Si2CN4 (space group #41), Se(N), lattice site of multiplicity 8 and Wyckoff letter b, bonded to 1 C, bond lengths averaging 1.21 Å by hybrid DFT (HSE06) (remark: this method missed its lab check on levels) -> zero phonon line (electron capture at charge +1) 3.21 eV, relaxation energy (electron capture at charge +1) 1.56 eV, mean phonon energy (electron capture at charge +1) 103 meV, lower bound on the Huang Rhys factor (electron capture at charge +1) 15.1, classical barrier to nonradiative capture (electron capture at charge +1) 0.44 eV, emission peak if radiative (electron capture at charge +1) 1.65 eV
ordered Mg0.25Zn0.75Se (space group #215), W(Zn), ordered alloy by DD-RSH-CAM -> zero phonon line (electron capture at charge +2) 1.87 eV, relaxation energy (electron capture at charge +2) 0.43 eV, mean phonon energy (electron capture at charge +2) 25 meV, lower bound on the Huang Rhys factor (electron capture at charge +2) 17.2, classical barrier to nonradiative capture (electron capture at charge +2) 1.21 eV, emission peak if radiative (electron capture at charge +2) 1.44 eV
cubic ZnTe, vanadium substitutional on Zn by DD-RSH-CAM (remark: this method missed its lab check on levels) -> zero phonon line (electron capture at charge +1) 2.32 eV, relaxation energy (electron capture at charge +1) 0.25 eV, mean phonon energy (electron capture at charge +1) 21 meV, lower bound on the Huang Rhys factor (electron capture at charge +1) 12.2, classical barrier to nonradiative capture (electron capture at charge +1) 4.28 eV, emission peak if radiative (electron capture at charge +1) 2.07 eV
HfSiO4 (space group I41/amd), Cu on Hf's site by hybrid DFT (HSE06) (remark: this method missed its lab check on levels) -> zero phonon line (hole capture at charge -3) 5.31 eV, relaxation energy (hole capture at charge -3) 0.96 eV, mean phonon energy (hole capture at charge -3) 79 meV, lower bound on the Huang Rhys factor (hole capture at charge -3) 12.2, classical barrier to nonradiative capture (hole capture at charge -3) 4.90 eV, emission peak if radiative (hole capture at charge -3) 4.35 eV